Calculated properties

| Compound | Space group | Method | Result |
|---|---|---|---|
| Ge1 Na1 Sb1 | P3m1, trigonal | GGA-PBEsol | G_VRH 17.99 GPa; VRH-averaged elastic modulus E 44.99 GPa; elastic modulus C11 75.17 GPa; elastic modulus C12 19.33 GPa; elastic modulus C13 15.31 GPa; elastic modulus C33 37.08 GPa |
| Ga5AsSb4 | Imm2 | PET-OMAD-S+D3(BJ) (machine-learned potential) | G_VRH 29.25 GPa; VRH-averaged elastic modulus E 74.79 GPa; Hill-averaged Poisson ratio 0.279; empirically predicted hardness HV 4.417 GPa; longitudinal wave speed cL in a polycrystal 4.071 km/s; vt (polycrystal) 2.256 km/s |
| Ag1 Cd1 Cu1 Ge1 S1 Se3 | P1, triclinic | GGA-PBEsol | G_VRH 19.95 GPa; VRH-averaged elastic modulus E 54.16 GPa; maximum phonon frequency at Γ (simulation cell) 335.6 1/cm; enthalpy of mixing ΔH_mix from the I4̄ end members AgCuCdGeSe₄ and AgCuCdGeS₄ 1.845 meV/atom; Hill-averaged Poisson ratio 0.357; longitudinal wave speed cL in a polycrystal 4.005 km/s |
| Ti3WAu2 | P4/mmm | MACE-MPA-0 (machine-learned potential) | G_VRH 53.05 GPa; VRH-averaged elastic modulus E 141.9 GPa; elastic modulus C11 207.3 GPa; elastic modulus C12 119.2 GPa; elastic modulus C13 124.1 GPa; elastic modulus C33 165.8 GPa |
| MoRhAl | I4mm | PET-OMat-S (machine-learned potential) | G_VRH 98.46 GPa; VRH-averaged elastic modulus E 254.4 GPa; Hill-averaged Poisson ratio 0.292; longitudinal wave speed cL in a polycrystal 6.223 km/s; vt (polycrystal) 3.374 km/s; Debye temperature from elastic wave velocities 460.1 K |
| Li1 Na1 O4 Se1 | I4̄, tetragonal | GGA-PBEsol | G_VRH 10.62 GPa; VRH-averaged elastic modulus E 28.70 GPa; elastic modulus C11 50.24 GPa; elastic modulus C12 26.35 GPa; elastic modulus C13 26.90 GPa |
| Cu3 Si2 | C2/m, monoclinic | PET-OMAD-S (machine-learned potential) | G_VRH 35.26 GPa; VRH-averaged elastic modulus E 97.24 GPa; Hill-averaged Poisson ratio 0.379; longitudinal wave speed cL in a polycrystal 5.174 km/s; vt (polycrystal) 2.286 km/s; Debye temperature from elastic wave velocities 334.2 K |
| Ba1 Cd1 O2 | P3₁21, trigonal | CAM-B3LYP | G_VRH 22.51 GPa; VRH-averaged elastic modulus E 61.59 GPa; elastic modulus C11 115.6 GPa; elastic modulus C12 73.12 GPa; elastic modulus C13 56.33 GPa; elastic modulus C33 103.8 GPa |
| Al1 Ga1 Li2 O4 | I4̄, tetragonal | LDA | G_VRH 50.88 GPa; VRH-averaged elastic modulus E 131.5 GPa; elastic modulus C11 133.2 GPa; elastic modulus C12 77.59 GPa; elastic modulus C13 96.44 GPa |
| Ir1 Mo1 V2 | Fm3̄m, cubic | PET-OMat-S (machine-learned potential) | G_VRH 95.56 GPa; VRH-averaged elastic modulus E 253.1 GPa; elastic modulus C11 386.7 GPa; elastic modulus C12 166.6 GPa; elastic modulus C44 86.96 GPa; Hill-averaged Poisson ratio 0.324 |
| Cl5 F3 Pd2 | Cm, monoclinic | PET-MAD-S 1.6 (machine-learned potential) | G_VRH 15.77 GPa; VRH-averaged elastic modulus E 40.86 GPa; maximum phonon frequency at Γ (simulation cell) 610.0 1/cm; enthalpy of mixing ΔH_mix from the I41md end members PdF₄ and PdCl₄ 15.86 meV/atom; Hill-averaged Poisson ratio 0.296; longitudinal wave speed cL in a polycrystal 3.755 km/s |
| C5 Sc8 Si1 | I4̄, tetragonal | GGA-PBEsol | G_VRH 66.00 GPa; VRH-averaged elastic modulus E 160.3 GPa; maximum phonon frequency at Γ (simulation cell) 553.7 1/cm; enthalpy of mixing ΔH_mix from the I4̄3d end members Sc₄C₃ and Sc₄Si₃ 115.8 meV/atom; Hill-averaged Poisson ratio 0.214; longitudinal wave speed cL in a polycrystal 6.930 km/s |
| B4 Ca2 Cu2 Rh3 | Fmmm, orthorhombic | SevenNet-0 (machine-learned potential) | G_VRH 39.82 GPa; VRH-averaged elastic modulus E 109.3 GPa; Hill-averaged Poisson ratio 0.372; longitudinal wave speed cL in a polycrystal 5.672 km/s; vt (polycrystal) 2.559 km/s; Debye temperature from elastic wave velocities 357.5 K |
| Ba1 Mg1 O2 | Cmcm, orthorhombic | PET-OMAD-S (machine-learned potential) | G_VRH 37.90 GPa; VRH-averaged elastic modulus E 100.1 GPa; maximum phonon frequency at Γ (simulation cell) 673.9 1/cm; Hill-averaged Poisson ratio 0.320; longitudinal wave speed cL in a polycrystal 5.266 km/s; vt (polycrystal) 2.708 km/s |
| anti-K2NiF4-type Ca₄As₂O | - | r²SCAN | G_VRH 45.68 GPa; VRH-averaged elastic modulus E 110.2 GPa; elastic modulus C11 138.8 GPa; elastic modulus C12 22.03 GPa; elastic modulus C13 30.38 GPa |
| S6 Se2 Sn3 Zr1 | R3̄m, rhombohedral | GGA-PBEsol | G_VRH 22.83 GPa; VRH-averaged elastic modulus E 56.95 GPa; elastic modulus C11 70.13 GPa; elastic modulus C12 21.02 GPa; elastic modulus C13 19.70 GPa |